Formula & Symmetry & Case & Theory & Remark & Result \\
\hline
PbZnSnSe$_{4}$ & I$\bar{4}$ & +2% uniaxial strain along [001], other dimensions held & r²SCAN & - & E(ε) − E(0) 1.372 meV atom⁻¹; σ$_{uniaxial}$ (tensile > 0) 0.699 GPa \\
ordered In$_{0.4}$Ga$_{0.6}$P$_{0.6}$As$_{0.4}$ & Cm & -2.25% biaxial strain in the (100) plane & GGA-PBE & - & E(ε) − E(0) 10.55 meV atom⁻¹; ⟨σ$_{∥}$⟩ (tension positive) -3.118 GPa \\
ordered Hf$_{0.25}$Ti$_{0.25}$Zr$_{0.5}$S$_{2}$ & C222 & +1.5% biaxial strain in the (100) plane & GGA-PBE & - & E(ε) − E(0) 1.948 meV atom⁻¹; ⟨σ$_{∥}$⟩ (tension positive) 0.962 GPa \\
rhombohedral LaAlO3 & R-3c & +1.6% uniaxial strain along [1-100] & GGA-PBE & - & E(ε) − E(0) 2.409 meV atom⁻¹; σ$_{uniaxial}$ (tensile > 0) 4.501 GPa \\
W$_{2}$Co$_{2}$CuAl$_{3}$ & Pmmm & +1.5% biaxial strain in the (100) plane, other dimensions held & PET-OMat-S (machine-learned potential) & doubtful: it relaxed to a cell whose proportions differ from the given one's by over 8% & E(ε) − E(0) 6.478 meV atom⁻¹; ⟨σ$_{∥}$⟩ (tension positive) 4.932 GPa \\
HfMoO$_{5}$ & Pm & +1.5% uniaxial strain along [100] & PET-OMAD-S+D3(BJ) (machine-learned potential) & - & E(ε) − E(0) 1.336 meV atom⁻¹; σ$_{uniaxial}$ (tensile > 0) 2.068 GPa \\
AuCuSn$_{2}$ & P$\bar{3}$m1 & -3% uniaxial strain along [0001] & LDA & doubtful & E(ε) − E(0) 10.03 meV atom⁻¹ \\
Ti4NbN5 & C2/m & +2% uniaxial strain along [100] & PET-OMAD-S (machine-learned potential) & - & E(ε) − E(0) 3.473 meV atom⁻¹; σ$_{uniaxial}$ (tensile > 0) 5.725 GPa \\
zinc blende InP & - & +2.4% biaxial strain in the (001) plane, other dimensions held & GGA-PBEsol & - & E(ε) − E(0) 12.74 meV atom⁻¹; ⟨σ$_{∥}$⟩ (tension positive) 3.178 GPa \\
Ti$_{6}$NbN$_{7}$ & R$\bar{3}$m & -1.5% uniaxial strain along [0001] & PET-MAD-S 1.6 (machine-learned potential) & - & E(ε) − E(0) 1.815 meV atom⁻¹; σ$_{uniaxial}$ (tensile > 0) -4.065 GPa \\
WSeTe & - & sheet, +2% biaxial strain in its plane & Stillinger-Weber (force field) & - & E(ε) − E(0) 10.23 meV atom⁻¹; average in-plane stress σ$_{2D}$ (+ tensile, − compressive) 2.336 N/m \\
AlV & P-6m2 & -0.75% biaxial strain in the (0001) plane & MACE-MPA-0 (machine-learned potential) & - & E(ε) − E(0) 1.388 meV atom⁻¹; ⟨σ$_{∥}$⟩ (tension positive) -2.058 GPa \\
CoNiAl2 & Cmmm & +1% biaxial strain in the (001) plane & MEAM (force field) & doubtful: it relaxed to a cell whose proportions differ from the given one's by over 8% & E(ε) − E(0) 1.459 meV atom⁻¹; ⟨σ$_{∥}$⟩ (tension positive) 1.835 GPa \\
ordered CuInSe$_{1.5}$S$_{0.5}$ & C2 & -0.8% uniaxial strain along [010] & WC & - & E(ε) − E(0) 0.150 meV atom⁻¹; σ$_{uniaxial}$ (tensile > 0) -0.263 GPa \\
MoSeTe & P$\bar{6}$m2 & +2.25% uniaxial strain along [1-100] & optB88-vdW & - & E(ε) − E(0) 4.561 meV atom⁻¹; σ$_{uniaxial}$ (tensile > 0) 2.671 GPa \\
GeSi2O6 & C222 & -1.5% biaxial strain in the (001) plane, other dimensions held & PET-OMat-S+D3(BJ) (machine-learned potential) & - & E(ε) − E(0) 4.997 meV atom⁻¹; ⟨σ$_{∥}$⟩ (tension positive) -3.695 GPa \\